Simulation summary

- 2-atom iron cluster supported on monolayer PtSe₂ in the 1T phase, lowest in energy among the heaped or upright isomers: r2SCAN+rVV10 smallest Fe-Fe separation within the cluster 2.23 angstrom, closest contact with a surface Se atom 2.37 angstrom, net Bader charge of the cluster 0.82 e, cluster-projected net spin moment, Hirshfeld scheme 6.7 μB, cluster–support adhesion energy, E_adh (gas-phase cluster fixed in the adsorbed geometry as reference, positive for binding) 2.46 eV